DFT results

r2SCAN run on hcp rhenium (space group P63/mmc) finished: interband ε2 (3 eV) = 22, interband ε2 (5 eV) = 21
r2SCAN run on Ni5Zn4In (space group P4/mmm) finished: electrons per atom (filled shells, Ni 3d) = 9.1, band centre from the Fermi level (filled shells, Ni 3d) = -1.78 eV, electrons per atom (filled shells, Zn 3d) = 10, band centre from the Fermi level (filled shells, Zn 3d) = -7.41 eV, electrons per atom (filled shells, In 5s) = 1.1, band centre from the Fermi level (filled shells, In 5s) = -6.90 eV
r2SCAN run on Ca2Rh2ZnSn3 (space group Cm) finished: shear modulus = 34.1 GPa, Young's modulus = 88.1 GPa, Poisson ratio = 0.29, density = 6.86 g/cm³, hydrostatic bulk modulus = 67.4 GPa, universal anisotropy index = 0.97
HSE06 run on Pd2AuAs (space group Cmcm) finished: theoretical band gap = 0.00 eV
r2SCAN run on Y2MgRu2 (space group Immm) finished: elastic constant (C11) = 134 GPa, elastic constant (C12) = 74.2 GPa, elastic constant (C13) = 64.1 GPa, elastic constant (C22) = 155 GPa, elastic constant (C23) = 59.9 GPa, elastic constant (C33) = 121 GPa
r2SCAN run on Pt2TlSn (space group Pmmn) finished: states at the Fermi level = 0.36 per eV per atom
r2SCAN run on Li3Tb2ErSe6 (space group C2/m) finished: electron mass (along b) = 0.41 m_e, electron mass (along a) = 0.41 m_e, electron mass (normal to the ab plane) = 0.54 m_e
r2SCAN run on Cu3Ag (space group C2/m) finished: permittivity at 633 nm (ε1) = -11, permittivity at 633 nm (ε2) = 6.3